- GaBN2 (Amm2, orthorhombic): hybrid DFT (HSE06) hole effective mass (harmonic mean over directions) 1.716 mₑ
- ordered ReS1.5Se0.5 (P-1, triclinic), nanosheet, 1 monolayer: DFT-LDA hole effective mass (harmonic mean over directions) 0.851 mₑ
- Sc2Zn2O5 (P-3m1, trigonal): optPBE-vdW (remark: doubtful) hole effective mass (harmonic mean over directions) 1.339 mₑ
- Ba2MgAs2 (Cmc2_1, orthorhombic): DFT (r2SCAN) hole effective mass (harmonic mean over directions) 0.459 mₑ
- ordered Ga0.25Al0.75Sb0.25P0.25As0.5 (Amm2, orthorhombic): SCAN (remark: doubtful: the cell isn't fully relaxed) hole effective mass (harmonic mean over directions) 0.183 mₑ, energy of mixing ΔE_mix (reference states: GaAl3P2As2 and GaAl3Sb2As2, both in space group Amm2) 9.662 meV atom⁻¹
- ordered W0.6Mo0.4S1.4Se0.6 (Cm, monoclinic): DFT-LDA hole effective mass (harmonic mean over directions) 0.758 mₑ
- SrMo2S6 (C2/m, monoclinic): DFT (PBEsol) (remark: doubtful) hole effective mass (harmonic mean over directions) 0.430 mₑ
- Sn3PtS8 (R-3m): r2SCAN+D3(BJ) hole effective mass (harmonic mean over directions) 0.982 mₑ
- ZnReF6 (R-3, rhombohedral): DFT (r2SCAN) (remark: doubtful) hole effective mass (harmonic mean over directions) 5.346 mₑ
- GaMoO4F (P4/nmm, tetragonal): DFT (r2SCAN) hole effective mass (harmonic mean over directions) 2.313 mₑ
- ZrSSe (Pmn2_1, orthorhombic), nanosheet, 1 monolayer: rVV10 hole effective mass (harmonic mean over directions) 0.220 mₑ
- Cu2CdI4 (Fmm2, orthorhombic): hybrid DFT (HSE06) hole effective mass (harmonic mean over directions) 0.609 mₑ
- SrPb2I6 (C2/m): rVV10 hole effective mass (harmonic mean over directions) 0.794 mₑ
- BaBi2O6 (P-31m, trigonal): r2SCAN+D4 (remark: doubtful) hole effective mass (harmonic mean over directions) 2.242 mₑ
- Sr2Al2O5 (Ima2, orthorhombic): DFT (PBEsol) (remark: doubtful) hole effective mass (harmonic mean over directions) 1.408 mₑ
- CsK2HSe2O8 (Cm, monoclinic): DFT (r2SCAN) (remark: doubtful) hole effective mass (harmonic mean over directions) 4.241 mₑ
- CaMgSbI (R-3m, rhombohedral), nanosheet, 1 monolayer: rMS-RPBEl hole effective mass (harmonic mean over directions) 0.311 mₑ
- Ba4O3 (P-43m, cubic): DFT (r2SCAN) hole effective mass (harmonic mean over directions) 0.507 mₑ, shear modulus (VRH average) 9.88 GPa, modulus of elasticity (Hill average) 27.06 GPa, stiffness matrix element C11 42.80 GPa, stiffness matrix element C12 30.33 GPa, stiffness matrix element C44 13.45 GPa
- Cs6KNaS4 (I-42m): DFT (r2SCAN) hole effective mass (harmonic mean over directions) 2.235 mₑ
- MnGa2O4 (Fd-3m): hybrid DFT (HSE06) (remark: not the ground state) hole effective mass (harmonic mean over directions) 1.732 mₑ, max. atomic spin moment m_s 4.536 μ_B [measured: ordered moment = 3.6 μB (spinel, for Mn, Mn2+ on tetrahedral A sites, neutron diffraction)]
- ordered Sr0.8Ca0.2S (I4/mmm, tetragonal): optB88-vdW hole effective mass (harmonic mean over directions) 0.515 mₑ
- CaB2F8 (C2/m, monoclinic): rev-vdW-DF2 (remark: doubtful) hole effective mass (harmonic mean over directions) 6.862 mₑ
- Cs2HfBrCl4I (I4mm): hybrid DFT (HSE06) hole effective mass (harmonic mean over directions) 1.172 mₑ, energy of mixing ΔE_mix (reference states: Cs2HfBr5I and Cs2HfCl5I, both in space group I4mm) -0.379 meV atom⁻¹
- CdSnAt4 (P2_1/m, monoclinic): v2-sregTM hole effective mass (harmonic mean over directions) 0.690 mₑ
- RbNa2SbO4 (I-42m, tetragonal): MS-PBEl (remark: doubtful) hole effective mass (harmonic mean over directions) 3.739 mₑ
- BaSr5ZrO8 (Immm, orthorhombic): DFT (PBEsol) (remark: doubtful) hole effective mass (harmonic mean over directions) 1.003 mₑ
- Sn5S8Se2 (C2/m): r2SCAN+D3(BJ) hole effective mass (harmonic mean over directions) 0.633 mₑ
- Na4LiRuO4 (C2): DFT (r2SCAN) (remark: doubtful) hole effective mass (harmonic mean over directions) 2.421 mₑ
- MgHgS2 (Cm): DFT (PBEsol) hole effective mass (harmonic mean over directions) 0.388 mₑ, shear modulus (VRH average) 16.71 GPa, modulus of elasticity (Hill average) 45.74 GPa, Poisson's ratio (Voigt–Reuss–Hill average) 0.369, v_L (polycrystal) 3.996 km/s
- CsNaMgO2 (C2/c): DFT-LDA (remark: doubtful) hole effective mass (harmonic mean over directions) 3.397 mₑ
- Al4TeS3Se2 (Cm): DFT (PBEsol) hole effective mass (harmonic mean over directions) 0.592 mₑ, shear modulus (VRH average) 16.48 GPa, modulus of elasticity (Hill average) 41.19 GPa, highest zone-center phonon frequency of the computed cell 477.5 1/cm, energy of mixing ΔE_mix (reference states: Al2S2Se and Al2Te2Se, both in space group I41md) 4.811 meV atom⁻¹, Poisson's ratio (Voigt–Reuss–Hill average) 0.250
- Sn2TeSeO10 (C2, monoclinic): DFT (PBEsol) (remark: doubtful) hole effective mass (harmonic mean over directions) 2.538 mₑ